At the r2SCAN+U+rVV10 level, FeO15P5 (space group P2_1/m) shows a valence band edge splitting ΔE_v between spin channels of 0.09 eV and an opposite-spin conduction band edge above the CBM of 5.47 eV.

At the r2SCAN+U level, Sc2VO5 (scandium vanadium oxide) (space group Pna2_1) shows a valence band edge splitting ΔE_v between spin channels of 1.68 eV and an opposite-spin conduction band edge above the CBM of 0.81 eV.